Calculated properties

InGaZnO4 (amorphous, low density, 5.53 g/cm³), O atom (bonded to 1 In, 1 Ga and 2 Zn; 3.89 Å from the defect) at an O vacancy (charge +2; the missing O was bonded to 3 In and 1 Zn; nearest metals In at 2.2 Å, In at 2.4 Å, In at 2.8 Å, In at 3.3 Å and Zn at 3.5 Å) by HSE06 on r²SCAN geometries (remark: such values missed their lab check; a learned potential made the glass; includes a lasting rearrangement of the glass) → nuclear quadrupole coupling constant C_Q of ¹⁷O 4.24 MHz
non-crystalline In–Ga–Zn oxide with [In]:[Ga]:[Zn] = 4:2:3, O atom (bonded to 1 In, 1 Ga and 1 Zn; 2.73 Å from the defect) at an O vacancy holding two H (charge +2; as one H on metal and a hydroxyl; the missing O was bonded to 2 In and 2 Ga; nearest metals Ga at 1.8 Å, Ga at 2.2 Å, In at 2.4 Å, In at 2.5 Å and Zn at 3.5 Å) by r2SCAN meta-GGA (remark: such values missed their lab check; a learned potential made the glass) → nuclear quadrupole coupling constant C_Q of ¹⁷O 5.30 MHz, quadrupolar asymmetry parameter ηQ 0.70
a-InGaO (In:Ga = 3:1), O atom (bonded to 1 In and 2 Ga; 2.94 Å from the defect) at interstitial H (charge -1; as a hydroxyl; nearest metals Ga at 2.4 Å, Ga at 2.5 Å, In at 2.7 Å, Ga at 2.8 Å and In at 3.0 Å) by r2SCAN meta-GGA (remark: such values missed their lab check; a learned potential made the glass; it may ionize in a larger cell; metals trap two of the electrons, and in HSE06 such forms are almost never as stable as charge +1; includes a lasting rearrangement of the glass) → nuclear quadrupole coupling constant C_Q of ¹⁷O 5.19 MHz, quadrupolar asymmetry parameter ηQ 0.14
non-crystalline In2O3, O atom (bonded to 4 In; 3.07 Å from the defect) at interstitial H (charge -1; as H on metal; nearest metals In at 1.8 Å, In at 2.0 Å, In at 2.8 Å, In at 3.2 Å and In at 3.3 Å) by HSE06 on r²SCAN geometries (remark: such values missed their lab check; a learned potential made the glass; usually not the lowest form at this charge) → nuclear quadrupole coupling constant C_Q of ¹⁷O 3.26 MHz
amorphous In-Ga oxide (In:Ga = 1:1), O atom (bonded to 3 In; 3.66 Å from the defect) at an O vacancy (charge +2; the missing O was bonded to 2 In and 1 Ga; nearest metals In at 2.1 Å, In at 2.4 Å, Ga at 2.6 Å, Ga at 3.6 Å and In at 3.7 Å) by r2SCAN meta-GGA (remark: such values missed their lab check; a learned potential made the glass; includes a lasting rearrangement of the glass) → nuclear quadrupole coupling constant C_Q of ¹⁷O 5.77 MHz, quadrupolar asymmetry parameter ηQ 0.36
amorphous In-Ga-Zn oxide (In:Ga:Zn = 2:1:1), O atom (bonded to 3 In at 2.05 to 2.13 Å), defect-free, quenched sample 6 by LAK on r²SCAN geometries (remark: such values missed their lab check; a learned potential made the glass) → nuclear quadrupole coupling constant C_Q of ¹⁷O 4.26 MHz
a-InGaO (In:Ga = 1:2), O atom (bonded to 2 In and 2 Ga at 1.87 to 2.41 Å), defect-free quenched configuration #2 by HSE06 on r²SCAN geometries (remark: such values missed their lab check; a learned potential made the glass) → nuclear quadrupole coupling constant C_Q of ¹⁷O -2.49 MHz
non-crystalline Ga2O3, O atom (bonded to 3 Ga at 1.86 to 1.96 Å), defect-free quenched configuration #4 by r2SCAN meta-GGA (remark: such values missed their lab check; a learned potential made the glass) → nuclear quadrupole coupling constant C_Q of ¹⁷O 5.70 MHz, quadrupolar asymmetry parameter ηQ 0.40
amorphous In-Ga-Zn oxide (In:Ga:Zn = 5:1:6), O atom (bonded to 1 In and 2 Zn at 1.91 to 2.08 Å), defect-free, quenched sample 2 by LAK on r²SCAN geometries (remark: such values missed their lab check; a learned potential made the glass) → nuclear quadrupole coupling constant C_Q of ¹⁷O -3.02 MHz
a-InZnO (In:Zn = 1:3), O atom (bonded to 2 In and 2 Zn; 3.25 Å from the defect) at an O vacancy (charge 0; the missing O was bonded to 2 In and 2 Zn; nearest metals Zn at 1.6 Å, In at 2.0 Å, Zn at 2.2 Å, In at 2.6 Å and Zn at 2.7 Å) by r2SCAN meta-GGA (remark: such values missed their lab check; a learned potential made the glass; it may ionize in a larger cell) → nuclear quadrupole coupling constant C_Q of ¹⁷O 3.16 MHz, quadrupolar asymmetry parameter ηQ 0.66
amorphous In-Ga-Zn oxide (In:Ga:Zn = 10:1:1), O atom (bonded to 3 In and 1 Zn; 3.60 Å from the defect) at an O vacancy (charge 0; the missing O was bonded to 2 In and 1 Ga; nearest metals Ga at 1.8 Å, In at 2.1 Å, In at 2.6 Å, In at 3.1 Å and In at 3.2 Å) by HSE06 on r²SCAN geometries (remark: such values missed their lab check; a learned potential made the glass; it may ionize in a larger cell) → nuclear quadrupole coupling constant C_Q of ¹⁷O 2.20 MHz
amorphous In-Ga-Zn oxide (In:Ga:Zn = 1:2:1), O atom (bonded to 3 Ga; 3.87 Å from the defect) at an O vacancy (charge +2; the missing O was bonded to 3 In; nearest metals In at 2.3 Å, In at 2.5 Å, In at 2.7 Å, Ga at 3.3 Å and Ga at 3.9 Å) by LAK on r²SCAN geometries (remark: such values missed their lab check; a learned potential made the glass) → nuclear quadrupole coupling constant C_Q of ¹⁷O 5.34 MHz